DFT results

| crystal | symmetry | system | functional | workfunction [eV] |
|---|---|---|---|---|
| WGa$_{4}$ | Im-3m, No. 229 | (110) slab | r²SCAN | 4.6 |
| FeAl | P4/mmm | (110) surface | r²SCAN | 4.6 |
| Lu$_{3}$HfN$_{4}$ | R-3m, No. 166 | (01-15) slab | r²SCAN | 2.5 |
| AmTe | Fm-3m, No. 225 | (110) slab | r²SCAN | 3.1 |
| Y3Cu2Al9 | Immm | (011) surface | r²SCAN | 4.1 |
| Ti5Si2Sb2 | Cmce | (100) surface | r²SCAN | 4.8 |
| Fe3Co | P4/mmm | (221) surface | r²SCAN | 4.2 |
| La5ThAlGe5 | P21/m | (230) surface | GGA-PBEsol | 3.3 |
| Rh$_{2}$HfSn | I4/mmm, No. 139 | (301) slab | r²SCAN | 4.4 |
| PdAs$_{2}$ | Pnnm, No. 58 | (100) slab | r2SCAN+rVV10 | 4.9 |
| Sr$_{3}$Ca$_{2}$As$_{3}$ | P6$_{3}$/mcm, No. 193 | (0001) slab | r²SCAN | 1.9 |
| Zr$_{3}$C$_{2}$As$_{2}$ | R-3m, No. 166 | (0001) slab | GGA-PBEsol | 5.5 |
| NaY4GaS4 | I4/m | (310) surface | GGA-PBEsol | 3.3 |
| ZrWMn | Imma, No. 74 | (110) slab | r²SCAN | 3.8 |
| CsY$_{2}$Te$_{3}$ | P-3m1, No. 164 | (01-12) slab | r2SCAN+rVV10 | 2.9 |
| SrCa$_{2}$Cu$_{2}$ZnSi$_{3}$ | Cmcm, No. 63 | (001) slab | LDA | 2.0 |
| ThB$_{2}$C$_{2}$ | P4/mbm, No. 127 | (111) slab | r²SCAN | 2.9 |
| Sc$_{2}$O | P-3m1, No. 164 | (01-11) slab | r2SCAN+rVV10 | 3.3 |
| CoFeN | P4mm | (110) surface | r²SCAN | 4.2 |
| Ag$_{3}$Au$_{2}$Zn$_{2}$ | R-3m, No. 166 | (10-17) slab | r²SCAN | 4.7 |
| Ta$_{9}$Pt$_{2}$C$_{8}$ | R-3m, No. 166 | (0001) slab | r²SCAN | 4.3 |
| VMo | Pm-3m | (211) surface | GGA-PBEsol | 4.1 |
| TiNi4As2 | P42/mnm | (101) surface | r²SCAN | 4.4 |
| Ru$_{2}$ZnSn | Fm-3m, No. 225 | (110) slab | GGA-PBEsol | 4.7 |